Simulation summary

clean NiSi(010) surface (indexed in Pnma with b as the shortest axis), surface Si atom (bonded to 4 Ni and Si, and to Cl of the adsorbate; 0.1 Å above the adsorbate-free surface's top heavy atom) beside reacted SiMeCl3 (split into CH3Cl2Si (on Ni and Si) and Cl (on Si)), adsorbate coverage of 0.89 per nm² by r²SCAN+rVV10 (remark: the thin slab distorts; the surface is metastable, as it has a lower form; other products may be lower) => shortest bond length Si-Ni 2.26 Å, longest bond length Si-Ni 2.45 Å, bond length Si-Si 2.47 Å, bond length Si-Cl (to the adsorbate) 2.11 Å